| formula | space group | system | method | remark | result |
|---|---|---|---|---|---|
| Sn3Si2C | Cm, No. 8 | - | r²SCAN | - | density of states within about 0.4 eV of the Fermi level 0.389 states/eV per atom |
| Y4Bi3 | I-43d, No. 220 | - | LDA | - | density of states within about 0.4 eV of the Fermi level 0.947 states/eV per atom |
| MgPt6Pd | Fm-3m | neutral H interstitial, 32-atom cell | OFR2 | - | density of states within about 0.4 eV of the Fermi level 0.944 states/eV per atom |
| Mg3Y3PdCuGa | P-6, No. 174 | Cd_Cu defect, Cd doping level: 25% | r2SCAN-L | - | density of states within about 0.4 eV of the Fermi level 0.696 states/eV per atom |
| AuGa | Pnma | Ni substituting for Au, 1 in 16 | HSE12 | - | density of states within about 0.4 eV of the Fermi level 0.204 states/eV per atom |
| Zr4Ru7Si6 | Im-3m, No. 229 | - | PBEsol | - | density of states within about 0.4 eV of the Fermi level 0.663 states/eV per atom |
| Mg3Y2LuIr2Au | Amm2 | - | LDA | - | density of states within about 0.4 eV of the Fermi level 0.604 states/eV per atom |
| IrCuAl2 | Cmme | - | LDA | - | density of states within about 0.4 eV of the Fermi level 0.096 states/eV per atom |
| In3NPSb | Cm, No. 8 | - | LDA | - | density of states within about 0.4 eV of the Fermi level 0.149 states/eV per atom |
| CaYLi2Pb2 | C2/m | - | HSE12s | - | density of states within about 0.4 eV of the Fermi level 0.343 states/eV per atom |
| SrZn2InGa | I4mm, No. 107 | - | r2SCAN+SOC | - | density of states within about 0.4 eV of the Fermi level 0.340 states/eV per atom |
| La2Ni3CuAs4 | P-4m2, No. 115 | Pt_Cu defect, 1 out of 4 | HSE06 | - | density of states within about 0.4 eV of the Fermi level 0.282 states/eV per atom |
| Zr3AgZn2 | P4/mmm | V substituting for Zr (13-fold site), 1 in 12 | MS-PBEl | - | density of states within about 0.4 eV of the Fermi level 0.854 states/eV per atom; spin polarisation near the Fermi level 1.21 %; largest spin moment on one atom 2.139 μB |
| Ca2Zn4In3Ga | P-4m2 | - | PBEsol | - | density of states within about 0.4 eV of the Fermi level 0.354 states/eV per atom |
| W4AlIn3O16 | P-1, No. 2 | - | AM05 | - | density of states within about 0.4 eV of the Fermi level 0.413 states/eV per atom |
| Ta2Nb4CN5 | C2/m, No. 12 | - | optB88-vdW | - | density of states within about 0.4 eV of the Fermi level 0.290 states/eV per atom |
| MgY2 | P4/mmm, No. 123 | La_Y defect (13-fold site), 1 out of 16 | r²SCAN | - | density of states within about 0.4 eV of the Fermi level 1.187 states/eV per atom |
| La2CrGa6 | Fm-3m, No. 225 | Ga_Cr^0 defect, 36 atoms/cell | PBEsol | not the ground state | density of states within about 0.4 eV of the Fermi level 0.432 states/eV per atom; spin polarisation near the Fermi level 13.64 %; largest spin moment on one atom 1.850 μB |
| Mg2RuPt9 | P4/mmm | - | HSE12s | - | density of states within about 0.4 eV of the Fermi level 0.606 states/eV per atom |
| Pd4GeSi3 | Pm, No. 6 | Zn_Si defect (site 3 of 3), 1 out of 12 | HSE06 | - | density of states within about 0.4 eV of the Fermi level 0.210 states/eV per atom |
| La5Ir2Sn | Fmmm, No. 69 | - | N12 | - | density of states within about 0.4 eV of the Fermi level 1.085 states/eV per atom |
| Sc2In3 | P4/m, No. 83 | V_In^0 defect (next to 8 In and 4 Sc), 30 atoms/cell | HSE06 | - | density of states within about 0.4 eV of the Fermi level 0.483 states/eV per atom |
| ZrSc3Ir6In4 | Pm, No. 6 | - | r²SCAN | - | density of states within about 0.4 eV of the Fermi level 0.556 states/eV per atom; energy of mixing from Sc2Ir3In2 and Zr2Ir3In2 in the R3m structure 3.396 meV/atom |
| FePt3 | P4/mmm, No. 123 | vanadium on the Fe site, 1 out of 8 | OFR2 | - | density of states within about 0.4 eV of the Fermi level 0.882 states/eV per atom; spin polarisation near the Fermi level -1.93 %; net spin moment of the cell 4.936 μB; largest spin moment on one atom 3.370 μB |
| Ca2Rh3As | R-3m, No. 166 | - | AM05 | - | density of states within about 0.4 eV of the Fermi level 0.572 states/eV per atom |
| Sc2AuAg3 | P4mm, No. 99 | Pb_Ag defect (next to 5 Ag and 5 Sc), 1 out of 12 | r2SCAN-L | - | density of states within about 0.4 eV of the Fermi level 0.339 states/eV per atom |
| B2 CoAl | - | Ir_Al defect, 1 out of 16 | PBEsol | - | density of states within about 0.4 eV of the Fermi level 0.683 states/eV per atom |
| Ge13C | I-4m2 | Ga substituting for Ge (site 4 of 7), 1 in 26 | r²SCAN | - | density of states within about 0.4 eV of the Fermi level 0.126 states/eV per atom |
| RuCoGaGe | F-43m, No. 216 | Hg_Ga defect, 1 out of 8 | r2SCAN+rVV10 | - | density of states within about 0.4 eV of the Fermi level 0.449 states/eV per atom |
| BaSrPd2Zn2 | P-3m1, No. 164 | V_Pd^0 defect, 24 atoms/cell | HSE06 | - | density of states within about 0.4 eV of the Fermi level 0.358 states/eV per atom |
| Nb3MnSe6 | P6322, No. 182 | I_Se defect, 1 out of 24 | HSE06 | - | density of states within about 0.4 eV of the Fermi level 0.269 states/eV per atom; spin polarisation near the Fermi level 35.59 %; net spin moment of the cell 18.02 μB; largest spin moment on one atom 4.504 μB |
| RhZn2Al6 | P31m | - | OFR2 | - | density of states within about 0.4 eV of the Fermi level 0.351 states/eV per atom |